DFT results

formula & symmetry & system & method & remark & result \\
\hline
triclinic La3CrReO9 & P-1 & - & PBE+U & - & lattice constant a 5.658 Å; cell length b 6.989 Å; cell parameter along the c axis 11.23 Å \\
cubic Ba2LaCoO6 & Fm-3m & +2% biaxial strain in (001), no Poisson relaxation & PBEsol & - & magnetization M 0.2 μB per atom \\
monoclinic K2SnSeTe & P21/m & uniaxial [010] strain of +1.5% & HSE06 & - & lattice constant a 9.246 Å; cell length b 4.552 Å; cell parameter along the c axis 9.805 Å; mass density 3.330 g/cm3; ⟨d_NN⟩ 2.950 Å; smallest first-neighbour distance of selenium 2.579 Å \\
rhombohedral Na3InCl6 & R-3 & - & LDA & - & average volume per atom 24 Å³ per atom \\
rhombohedral CuTeBiSe & R3m & - & r2SCAN & - & average volume per atom 31 Å³ per atom \\
tetragonal Au5Ag4 & I4/mmm & - & OFR2 & doubtful: it includes the strain energy of another functional's geometry & formation energy from the elements -0.1 eV atom⁻¹ \\
tetragonal Cd2FeO3Cl & P4/nmm & - & HSE06 & - & maximum site-projected spin moment 4.183 Bohr magnetons \\
monoclinic ordered ZrPtSe2.5Te1.5 & Pm & uniaxial [100] strain of -1.6% & r2SCAN+rVV10 & - & electronic DOS in a window of about ±0.4 eV centered on the Fermi energy 0.215 states/eV per atom; strain-induced change in total energy 1.697 meV per atom; longitudinal stress in uniaxial tension (+) or compression (−) -1.320 GPa \\